DFT results

Task: estimate the TASK result for a Si vacancy near the interface of nitrided SiO2 on Si0.75Ge0.25(110) strained to Si (2.7 Å into the Si0.75Ge0.25 from interface 1, at a site bonded to 2 Ge + 2 Si) (remark: one site in one model; the same calculation in HSE06 missed its lab check).
Answer: (-1/-2) charge transition level above the VBM of Si0.75Ge0.25 0.80 eV

Q: What does HSE06 on r2SCAN geometries give for a Ga atom (bonded to 4 O; to 5 O without the defect; 3.05 Å from the defect) at interstitial H (charge +1; as a hydroxyl; nearest metals Zn at 2.4 Å, Zn at 2.4 Å, Zn at 2.5 Å, Ga at 2.6 Å and Zn at 2.6 Å) in amorphous phase of In-Ga-Zn-O with 1:3:6 cation stoichiometry (remark: such values missed their lab check; a learned potential made the glass)?
A: The C_Q(⁷¹Ga) is 20.0 MHz.

Task: estimate the ωB97X-D3(BJ) result for gaseous InCl2(hfac) (name: dichloro(hexafluoroacetylacetonato)indium).
Answer: indium–chlorine distance (centre to ligand) 2.286 Å, indium–oxygen distance (centre to ligand) 2.119 Å, angle between two In–Cl bonds 128 °, smallest ∠(Cl–In–O) 108 °, θ_max(Cl–In–O) 109 ° and angle between two In–O bonds 86 °

Q: What does RPBE//rev-vdW-DF2 give for the reaction Cu(P(CH3)3)(Cp)* → Cu(Cp)* + P(CH3)3* on Al/Cu-terminated η2-CuAl(001) (axes b < c < a)?
A: The forward activation barrier from the adsorbed reactant is 0.21 eV and the transition-state energy relative to the gas-phase reactant is -0.16 eV.

Task: estimate the harmonic transition-state theory on optB88-vdW//rev-vdW-DF2 result for Al(CH3)3(ads) → Al(CH3)2(ads) + CH3(ads) on Cl-covered Mo(110), initial Cl coverage 8.0 atoms nm⁻² (1.12 nm² cell) (remark: the same calculation in rev-vdW-DF2 missed its lab check on clean surfaces' barriers; the saddle has no imaginary mode on a rigid slab; the layer rearranges into a higher form than its reference, and a lower one may exist; may be too fast, as any rise to the separated fragments isn't counted).
Answer: lg(k_fwd/s⁻¹) at 200 °C -2.2, lg(k_fwd/s⁻¹) at 300 °C -0.3, lg(k_fwd/s⁻¹) at 400 °C 1.0 and log10 of the reactive sticking coefficient at 300 °C, neglecting site blocking by the layer -11.4

Q: What does HSE06 ΔSCF on r2SCAN geometries give for a Ga atom (neighbours O at 1.89, 1.90, 1.92, 2.10 and 2.19 Å; H at 1.88 Å; nearest metal Ga at 3.03 Å; 1.88 Å from the defect) at an O vacancy holding one H (charge -1; as H on metal; the missing O was bonded to 3 In and 1 Ga; nearest metals In at 1.9 Å, In at 2.0 Å, Ga at 2.1 Å, In at 2.7 Å and Ga at 3.7 Å) in a-InGaO (In:Ga = 3:1) (remark: not checked against measurements; a learned potential made the glass; it may ionize in a larger cell; metals trap two of the electrons, and in HSE06 such forms are almost never as stable as charge +1; without the cell's charged background, about 0.2 eV higher per unit of positive charge)?
A: The XPS chemical shift ΔE_b of the Ga 2p level relative to its mean in the defect-free film is -0.03 eV.

Task: estimate the DFT-HSE06 result for a tantalum-for-hafnium substitution adjacent to hydrogen at an interstitial site in ZrHfO4 (Pc, No. 7) (polar orthorhombic phase, Hf and Zr in alternate (001) planes, charge -1, spin 1/2, about C1 symmetry, nucleus: O with 2 Zr at 2.05 to 2.16 Å, 1 Hf at 2.06 Å and 1 Ta at 2.75 Å, 2.75 Å from the atom with the most spin).
Answer: ¹⁷O HFC principal value A_ii (lowest in magnitude) -9.23 MHz, ¹⁷O principal hyperfine coupling constant (middle by magnitude) -9.26 MHz, principal component of A(¹⁷O) with the largest absolute value -11.8 MHz and core-polarization contribution to the ¹⁷O isotropic hyperfine coupling constant 0.20 MHz

Q: What does HSE06 ΔSCF on r2SCAN geometries give for a Zn atom (neighbours O at 1.96, 1.97, 2.02 and 2.06 Å; nearest metal Zn at 2.67 Å) in amorphous phase of In-Ga-Zn-O with 2:1:3 cation stoichiometry (defect-free, quenched sample 3) (remark: not checked against measurements; a learned potential made the glass)?
A: The XPS chemical shift ΔE_b of the Zn 2p level relative to its mean in the defect-free film is 0.40 eV.

Task: estimate the RPBE result for a single zinc atom on the TiN(111) surface capped by a full NH monolayer at the lattice sites of the next nitrogen layer (unreacted with the surface) (remark: the same calculation in r2SCAN+rVV10 missed its lab check; an idealized termination).
Answer: adsorption energy relative to the isolated gas-phase atom (positive = exothermic) 0.00 eV

Task: estimate the PBEsol on r2SCAN geometries result for interstitial rhodium diffusion in TiSi2 (Cmcm, No. 63) (axes a < c < b) (remark: not checked against measurements).
Answer: in-plane migration barrier, (010) plane 3.10 eV, upper bound on the 3D migration barrier 4.42 eV and solution energy at the highest saddle point, relative to bulk Rh 3.70 eV

Q: What does PBEsol ΔSCF on r2SCAN+rVV10 geometries give for a Cl atom (bonded to Ga of the surface) of reacted Cl2 (split into Cl (on As) and Cl (on Ga)) on bare GaAs(110) surface (coverage 0.74 per nm²) (remark: its lab check passed, but had no case like this; other products may be lower)?
A: The BE(Cl 2p3/2) relative to E_vac of the surface prior to adsorption (single-line experimental calibration) is 202.92 eV.

Q: What does PBEsol ΔSCF on HSE06 geometries give for an O atom (bonded to 1 Al at 1.80 Å and 3 Hf at 2.21 to 2.33 Å; 2.6 Å from the defect's centre; 1.5 Å into the amorphous HfO2 from the interface) at interstitial H (charge -1; 0.1 Å into the amorphous HfO2 from the interface) in a stack of amorphous Al2O3 capped with amorphous HfO2 (remark: atoms' shifts narrowly missed their lab check; one small model of the interface; includes a wider rearrangement of the stack)?
A: The change in the same atom's O 1s binding energy on introducing the defect is -0.14 eV, the contribution of initial-state effects to the oxygen 1s XPS shift compared with the same atom without the defect is -0.19 eV and the final-state contribution to the O 1s core-level shift relative to the same atom without the defect is 0.05 eV.